[r²SCAN+rVV10] Sr2C2I (P-1): ρ × λ (worst axis) = 196 ×10⁻¹⁶ Ω m²